First-principles data

* KCs2SbBr6 (space group P2_1/c, No. 14): r2SCAN+rVV10 electrons per atom (filled shells, Sb 5p) 2.1, electrons per atom (filled shells, Br 4p) 5.6, band centre from the valence band top (filled shells, Br 4p) -1.62 eV
* CoCa2SbO6 (space group P2_1/m, No. 11): r2SCAN+U electrons per atom (filled shells, Co 3d) 6.8, band centre from the valence band top (filled shells, Co 3d) -4.60 eV, electrons per atom (filled shells, Sb 5s) 0.6, band centre from the valence band top (filled shells, Sb 5s) -8.13 eV, electrons per atom (filled shells, Sb 5p) 1.1, band centre from the valence band top (filled shells, Sb 5p) -4.80 eV
* Y8ZnAl2 (space group C2/m): r2SCAN meta-GGA electrons per atom (filled shells, Y 4d) 2.1, band centre from the Fermi level (filled shells, Y 4d) -1.20 eV, electrons per atom (filled shells, Zn 3d) 9.9, band centre from the Fermi level (filled shells, Zn 3d) -7.23 eV, electrons per atom (filled shells, Al 3p) 2.5, band centre from the Fermi level (filled shells, Al 3p) -1.68 eV
* YPt5Sn2 (space group Immm): r2SCAN meta-GGA electrons per atom (filled shells, Y 4d) 2.0, band centre from the Fermi level (filled shells, Y 4d) -3.52 eV, electrons per atom (filled shells, Pt 5d) 9.1, band centre from the Fermi level (filled shells, Pt 5d) -3.43 eV, electrons per atom (filled shells, Sn 5s) 1.4, band centre from the Fermi level (filled shells, Sn 5s) -8.07 eV
* AlCuCe (space group P-62m, No. 189): r2SCAN meta-GGA electrons per atom (filled shells, Al 3p) 2.3, band centre from the Fermi level (filled shells, Al 3p) -2.39 eV
* Tl2SeS4 (space group C2/m, No. 12): r2SCAN+rVV10 electrons per atom (filled shells, Tl 6s) 1.9, band centre from the valence band top (filled shells, Tl 6s) -4.76 eV, electrons per atom (filled shells, Tl 6p) 1.0, electrons per atom (filled shells, Se 4p) 3.8, band centre from the valence band top (filled shells, Se 4p) -3.79 eV, electrons per atom (filled shells, S 3p) 4.3
* MnAgF6 (space group I4/mmm, No. 139): r2SCAN+U electrons per atom (filled shells, Ag 4d) 9.1, band centre from the valence band top (filled shells, Ag 4d) -2.44 eV, electrons per atom (filled shells, Mn 3d) 4.6, band centre from the valence band top (filled shells, Mn 3d) -4.12 eV, electrons per atom (filled shells, F 2p) 5.6, band centre from the valence band top (filled shells, F 2p) -2.86 eV
* BiHgSb (space group C2/m, No. 12): r2SCAN+rVV10 electrons per atom (filled shells, Sb 5s) 1.8, band centre from the Fermi level (filled shells, Sb 5s) -9.10 eV, electrons per atom (filled shells, Sb 5p) 3.5, band centre from the Fermi level (filled shells, Sb 5p) -2.71 eV
* PbMgS2O8 (space group C2/m, No. 12): r2SCAN meta-GGA electrons per atom (filled shells, Pb 6s) 2.0, band centre from the valence band top (filled shells, Pb 6s) -4.91 eV, electrons per atom (filled shells, Pb 6p) 0.7, band centre from the valence band top (filled shells, Pb 6p) -3.99 eV, electrons per atom (filled shells, S 3p) 1.2, band centre from the valence band top (filled shells, S 3p) -6.11 eV
* Sc3As2Te (space group P6_3/mmc, No. 194): r2SCAN meta-GGA electrons per atom (filled shells, Te 5s) 1.7, band centre from the Fermi level (filled shells, Te 5s) -12.31 eV, electrons per atom (filled shells, Te 5p) 4.7, band centre from the Fermi level (filled shells, Te 5p) -3.95 eV
* PdRuSb6 (space group C2/m, No. 12): r2SCAN+rVV10 electrons per atom (filled shells, Ru 4d) 7.6, band centre from the Fermi level (filled shells, Ru 4d) -2.36 eV, electrons per atom (filled shells, Pd 4d) 9.2, band centre from the Fermi level (filled shells, Pd 4d) -4.19 eV, electrons per atom (filled shells, Sb 5s) 1.7, band centre from the Fermi level (filled shells, Sb 5s) -9.47 eV
* paracelsian (Al2BaSi2O8): r2SCAN meta-GGA electrons per atom (filled shells, Ba 5p) 5.9, band centre from the valence band top (filled shells, Ba 5p) -10.05 eV, electrons per atom (filled shells, Al 3p) 0.7, band centre from the valence band top (filled shells, Al 3p) -3.34 eV, electrons per atom (filled shells, Si 3p) 0.9, band centre from the valence band top (filled shells, Si 3p) -3.79 eV
* LaPd5P (space group P4/mmm): r2SCAN meta-GGA electrons per atom (filled shells, P 3p) 3.5, band centre from the Fermi level (filled shells, P 3p) -5.26 eV
* Ta2Ru5ZnB2 (space group P4/mbm): r2SCAN meta-GGA electrons per atom (filled shells, B 2p) 2.5, band centre from the Fermi level (filled shells, B 2p) -4.49 eV
* Cu2CeBa2Te5 (space group C2/m, No. 12): r2SCAN+rVV10 electrons per atom (filled shells, Ba 5p) 6.0, band centre from the Fermi level (filled shells, Ba 5p) -13.28 eV, electrons per atom (filled shells, Ce 5d) 2.1, electrons per atom (filled shells, Ce 4f) 1.2, band centre from the Fermi level (filled shells, Ce 4f) -0.36 eV, electrons per atom (filled shells, Cu 3d) 9.8
* CuTe2I (space group P21/c): r2SCAN+rVV10 electrons per atom (filled shells, I 5p) 5.4, band centre from the valence band top (filled shells, I 5p) -2.45 eV
* TaPd6Te (space group P4/mmm): r2SCAN meta-GGA electrons per atom (filled shells, Ta 5d) 3.6, band centre from the Fermi level (filled shells, Ta 5d) -3.61 eV, electrons per atom (filled shells, Pd 4d) 9.3, band centre from the Fermi level (filled shells, Pd 4d) -3.15 eV, electrons per atom (filled shells, Te 5s) 1.8, band centre from the Fermi level (filled shells, Te 5s) -12.16 eV
* Au6BaSb2 (space group P4/mmm, No. 123): r2SCAN meta-GGA electrons per atom (filled shells, Ba 5p) 6.0, band centre from the Fermi level (filled shells, Ba 5p) -14.37 eV, electrons per atom (filled shells, Au 5d) 9.8, band centre from the Fermi level (filled shells, Au 5d) -4.50 eV, electrons per atom (filled shells, Sb 5s) 1.8, band centre from the Fermi level (filled shells, Sb 5s) -9.82 eV
* Y4Pd3Ag (space group Pmm2): r2SCAN meta-GGA electrons per atom (filled shells, Y 4d) 1.9, band centre from the Fermi level (filled shells, Y 4d) -2.07 eV, electrons per atom (filled shells, Pd 4d) 9.3, band centre from the Fermi level (filled shells, Pd 4d) -3.36 eV, electrons per atom (filled shells, Ag 4d) 9.7, band centre from the Fermi level (filled shells, Ag 4d) -5.62 eV
* C30H28B2N2O4 (space group P-1, No. 2): r2SCAN+rVV10 electrons per atom (filled shells, C 2p) 2.8, band centre from the valence band top (filled shells, C 2p) -4.75 eV, electrons per atom (filled shells, H 1s) 0.7, band centre from the valence band top (filled shells, H 1s) -5.69 eV, electrons per atom (filled shells, B 2p) 1.4, band centre from the valence band top (filled shells, B 2p) -5.53 eV
* U2Th2N7 (space group Fd-3m, No. 227): r2SCAN meta-GGA electrons per atom (filled shells, U 5f) 2.7, band centre from the Fermi level (filled shells, U 5f) -1.49 eV, electrons per atom (filled shells, N 2p) 3.7, band centre from the Fermi level (filled shells, N 2p) -2.05 eV
* YCo4Ga (space group F-43m): r2SCAN meta-GGA electrons per atom (filled shells, Y 4d) 2.5, band centre from the Fermi level (filled shells, Y 4d) -2.92 eV, electrons per atom (filled shells, Co 3d) 7.7, band centre from the Fermi level (filled shells, Co 3d) -2.71 eV, electrons per atom (filled shells, Ga 4s) 1.2, band centre from the Fermi level (filled shells, Ga 4s) -7.05 eV
* Ni2Co (space group C2/m, No. 12): r2SCAN meta-GGA electrons per atom (filled shells, Co 3d) 7.7, band centre from the Fermi level (filled shells, Co 3d) -2.93 eV, electrons per atom (filled shells, Ni 3d) 8.8, band centre from the Fermi level (filled shells, Ni 3d) -2.37 eV
* PdBa4TeI2 (space group P2/m, No. 10): r2SCAN+rVV10 electrons per atom (filled shells, Ba 5p) 6.0, band centre from the Fermi level (filled shells, Ba 5p) -14.76 eV, electrons per atom (filled shells, Pd 4d) 9.7, band centre from the Fermi level (filled shells, Pd 4d) -2.94 eV, electrons per atom (filled shells, Te 5s) 1.9, band centre from the Fermi level (filled shells, Te 5s) -11.71 eV